MgAl2O4 spinel [Fd-3m]
functional: PBE0
theoretical minimum direct band gap: 7.95 eV
mass density: 3.59 g/cm3
energy relative to competing phases: -46 meV/atom
experiment: density = 3.6 g/cm³ (spinel, 296 K)

Ba2HfO4 [I4/mmm]
functional: DFT-HSE06
theoretical minimum direct band gap: 5.06 eV

Gd3CuO6 [Ia-3]
functional: r2SCAN+U
theoretical minimum direct band gap: 0.35 eV

La3YO6 [R-3]
functional: DFT-HSE06
theoretical minimum direct band gap: 5.40 eV
mass density: 5.75 g/cm3
energy relative to competing phases: 1 meV/atom